Q: What does DFT-r2SCAN give for B in place of Ge or Si at the interface of NiSi0.5Ge0.5(010) on Si0.5Ge0.5(001) (0.81×10¹⁴ per cm²) (remark: the Fermi level reaches a band edge; an idealized interface; this method failed its lab check)?
A: The shift of the electron barrier (doped less clean) is 0.03 eV.